DFT results

When Zr4PtCu (Cmmm) is calculated with MACE-MPA-0 (machine-learned potential), the atomic volume is 19.8 Å^3/atom.

We ran r²SCAN on ordered Mg0.2Cd0.8O (I4/m) (ε_biax = +2% in the (100) plane, all other strains zero) and found that its lowest zone-centre optic mode frequency (negative when imaginary) is -73.96 cm-1.

When BaSrCa2P2O (I4mm) (uniaxial [001] strain of -0.5%) is calculated with r²SCAN (remark: without LO-TO splitting), the top zone-centre optical mode is 381 cm-1.

When ordered Mg0.2Zn0.8O (I4/m) is calculated with LDA, the electron band mass is 0.22 mₑ.

When Sr6ZrO8 (Fm-3m) is calculated with vdW-DF, the lowest zone-centre optic mode frequency (negative when imaginary) is 65.98 cm-1.

We ran r²SCAN on CdZn2SSe2 (Cm) (ε = +3% along [100], all other strain components zero) and found that its lowest zone-centre optic mode frequency (negative when imaginary) is 56.04 cm-1, its average ε∞ is 6.215 and its polarization-averaged long-wavelength refractive index is 2.493.

When AuSnSb (F-43m) is calculated with MS-B86bl, the ⟨vF⟩ is 6.777 10⁵ m/s.

When Ba3Ag2Cd2As4 (P-3m1) is calculated with HSE06, the electron band mass is 0.14 mₑ.

We ran PBEsol on Ti2Co2Ag (Immm) and found that its electronic density of states near the Fermi level (within about 0.2 eV) is 1.018 states/eV per atom, its spin polarization near EF is -8.93 %, its GH is 31.24 GPa, its Young's modulus E in the Hill approximation is 88.02 GPa, its maximum local spin moment is 0.367 μB and its VRH Poisson's ratio is 0.409.

When AgLa3Y2 (P4/mmm) is calculated with PBEsol, the lowest zone-centre optic mode frequency (negative when imaginary) is 45.37 cm-1.

When ScYAl2N4 (P2/m) is calculated with SCAN0, the calculated Eg^dir is 2.790 eV.

We ran PBEsol on wurtz-stannite MgCu2SiS4 (biaxially strained by -1.2% in the (010) plane) and found that its lowest zone-centre optic mode frequency (negative when imaginary) is 55.94 cm-1, its average ε∞ is 6.917 and its polarization-averaged long-wavelength refractive index is 2.630.